- amorphous InGaZnO4 of low density (5.24 g/cm³), Zn atom (bonded to 4 O; 3.83 Å from the defect) at interstitial H (charge -1; as a hydroxyl; nearest metals Zn at 2.4 Å, Zn at 2.5 Å, Zn at 2.6 Å, In at 3.1 Å and Ga at 3.3 Å): HSE06 on r2SCAN geometries (remark: such values missed their lab check; a learned potential made the glass; metals trap two of the electrons, and in HSE06 such forms are almost never as stable as charge +1; includes a lasting rearrangement of the glass; the sign means little, as η is near 1) C_Q (e²qQ/h) of ⁶⁷Zn 30.4 MHz